r²SCAN+rVV10 gives orthorhombic TiS2 (titanium disulphide) (Pnma, No. 62) a density of 3.22 g/cm³, an energy above competing phases of 13 meV/atom and a cohesive energy of 5.19 eV/atom. In the lab, TiS2 (CdI2 type, P-3m1) shows a cohesive energy of 326.2 kcal/mol. In the lab, TiS2 (P-3m1) shows a density of 3.22 g/cm³ (293 K). r²SCAN predicts that Y4Mg3Si2 (Amm2) has a density of 3.53 g/cm³, an energy above competing phases of 151 meV/atom, a cohesive energy of 3.79 eV/atom and a states at Fermi level of 0.54 per eV per atom. r²SCAN+rVV10 gives tetragonal AsB2P (P-4m2, No. 115) a density of 4.21 g/cm³, an energy above competing phases of 23 meV/atom and a cohesive energy of 5.08 eV/atom. r²SCAN gives rhombohedral As2O6Sr3 (R-3c, No. 167) a density of 4.81 g/cm³, an energy above competing phases of -21 meV/atom and a cohesive energy of 5.02 eV/atom. r²SCAN predicts that hexagonal HfSe (P-6m2, No. 187) has a density of 11.06 g/cm³, an energy above competing phases of -61 meV/atom, a cohesive energy of 5.78 eV/atom and a states at Fermi level of 0.06 per eV per atom. r²SCAN+rVV10 predicts that BaTiN2 (Pbca) has a density of 5.27 g/cm³, an energy above competing phases of 48 meV/atom and a cohesive energy of 5.73 eV/atom. r²SCAN predicts that Ba3NbVO7(O2) (P1) has a density of 5.32 g/cm³, an energy above competing phases of 71 meV/atom and a cohesive energy of 5.93 eV/atom. r²SCAN predicts that orthorhombic AlF5Li2 (Cmcm, No. 63) has a density of 2.63 g/cm³, an energy above competing phases of 19 meV/atom and a cohesive energy of 4.92 eV/atom. r²SCAN predicts that cubic MgPt (P2_13, No. 198) has a density of 11.36 g/cm³, a cohesive energy of 4.45 eV/atom and a states at Fermi level of 0.383 per eV per atom. r²SCAN gives monoclinic Mn2Si (C2/m, No. 12) a density of 5.98 g/cm³, an energy above competing phases of 40 meV/atom, a cohesive energy of 4.02 eV/atom and a states at Fermi level of 0.43 per eV per atom. Experimentally, Mn2Si (phase not stated) has a density of 6.2 g/cm³ (288 K). r²SCAN gives monoclinic Ca2O5W (P2_1/c, No. 14) a density of 5.56 g/cm³, an energy above competing phases of 41 meV/atom and a cohesive energy of 6.25 eV/atom. r²SCAN predicts that rhombohedral lanthanum oxide fluoride (R-3m, No. 166) has a density of 6.04 g/cm³, an energy above competing phases of -58 meV/atom and a cohesive energy of 6.71 eV/atom. In experiments on LaOF (phase not stated), the density is 6.02 g/cm³.